Calculated properties

At the PET-OMAD-S+D3(BJ) (machine-learned potential) level, the (110) surface of tetragonal sodium lithium chloride NaLiCl2 (No. 123) (10.7 Å film) shows a surface energy of 0.33 J/m2.
At the PET-MAD-S 1.6 (machine-learned potential) level, the (110) surface of tetragonal lead tin selenide PbSn4Se5 (No. 139) (6.0 Å film) shows a surface energy of 0.12 J/m2.
According to DFT-PBE, a neutral Ta-on-Ag antisite in AgTaO3 (R-3c) (30-atom cell, from the pure elements) has a formation energy of 0.45 eV.
At the SCAN level, monoclinic In8Al4P10SbAs (No. 8) (remark: doubtful: it includes the strain energy of another functional's geometry) shows an energy of mixing from In4Al2P5As and In4Al2P5Sb in the Pm structure of 1.133 meV/atom.